[MACE-MPA-0 (machine-learned potential)] Mo2N (space group R-3m), at 2 GPa (remark: without LO-TO splitting): highest phonon wavenumber at q = 0 (without LO–TO splitting) = 504 cm-1
[MACE-MPA-0+D3(BJ) (machine-learned potential)] Sr₃Sc₂Cu₂O₅Se₂ (space group No. 139): elastic tensor component C11 = 173.0 GPa, elastic tensor component C12 = 99.22 GPa, elastic tensor component C13 = 63.49 GPa, elastic tensor component C33 = 128.3 GPa, elastic tensor component C44 = -7.70 GPa